crystal	system	functional	remark	calculated median Γ-point band gap including tail states [eV]
standard-density a-SiO2 network prepared by the bond-switch technique	based on 5 structures with 108 atoms each	rev-vdW-DF2 on r2SCAN+rVV10 geometries	the glass is a bond-switching model	5.50